H-terminated Si(110) (apart from the reaction site), band of the Si-H stretch of SiH bonded to three Si (2 modes per cell) at the reacting site before the step SiH2Cl2(g) → SiH2Cl* + Cl* (at two bonded surface atoms (bare Si and bare Si)), 1.3 nm² cell; PBEsol (remark: not checked against measurements; rough, from few k-points); per-cell infrared absorption intensity summed over x and y in the surface plane 150 km/mol
a-SiO2 surface at a coverage of 4.1 OH/nm², band of the symmetric C-H stretch of CH3 bonded to N (2 modes per cell) at the reacting site after the step O-H* + SiMe3(NMe2) → O-SiMe2(NMe2)* + CH4, 1.5 nm² cell; r2SCAN+rVV10 (remark: not checked against measurements; one small patch, and a learned potential made the glass; noisy force constants; the product may have lower forms); IR band intensity per simulation cell (electric field along the surface normal) 14 km/mol
4H-SiC(0001), with one H on each top Si atom, band of the bend of SiH bonded to three C (8 modes per cell) at the reacting site after the step Si-H* + MoO2Cl2 → Si-MoO2Cl* + HCl, 1.0 nm² cell; rev-vdW-DF2 (remark: not checked against measurements; the product may have lower forms; less sure, as it couples to atoms that were held); IR band intensity per simulation cell (electric field along the surface normal) 0.5 km/mol
(0001)-oriented β-Si3N4 with 6.0 NH2 and 6.0 NH surface species per nm², band of the free N-H stretch of weakly hydrogen-bonded NH2 bonded to Hf and Si (one mode per cell) at the reacting site before the step N-HfCl3* + NH3 → N-HfCl2(NH2)* + HCl (earlier: HfCl4 binds at N-H and loses Cl as HCl), 1.5 nm² cell; rev-vdW-DF2 (remark: not checked against measurements); IR band intensity per simulation cell (electric field along the surface normal) 0.3 km/mol